DFT results

| formula | case | functional | remark | result |
|---|---|---|---|---|
| a-SiO$_2$ with 4.1 surface OH sites per nm² | band of the rock of CH3 bonded to Si (mixed with the motion of the slab's own bonds; the 3rd highest in wavenumber of 3 such; one mode per cell) at the reacting site after the step O-H* + SiMe3Cl → O-SiMe3* + HCl, 1.5 nm² supercell | PBEsol | not checked against measurements; one small patch, and a learned potential made the glass; the product may have lower forms; less sure, as it couples to atoms that were held; rough, from few k-points | in-plane infrared intensity I$_x$ + I$_y$ per cell 160 km/mol |
| (2×1) reconstruction of clean Si(001) | band of the skeletal bend at C bonded to four Si (mixed with the motion of the slab's own bonds; symmetric Si-C stretch of C bonded to four Si; one mode per cell) at the reacting site after the step Si2H6(g) → Si2H5* + H* (at the two atoms of one dimer (bare Si and bare C)), 2.4 nm² supercell | r2SCAN+rVV10 | not checked against measurements; the product may have lower forms | surface-normal component of the infrared intensity per cell 0.1 km/mol |
| β-Si3N4(0001) with 6.0 NH2 and 6.0 NH per nm² | band of the bend of NH bonded to Hf and N (mixed with the twist of NH2 bonded to Hf and N; one mode per cell) at the reacting site after the step N-HfCl3* + N2H4 → N-HfCl2(NHNH2)* + HCl (earlier: HfCl4 binds at N-H and loses Cl as HCl), 1.5 nm² cell | PBEsol | not checked against measurements; the product may have lower forms; rough, from few k-points | in-plane infrared intensity I$_x$ + I$_y$ per cell 5.2 km/mol |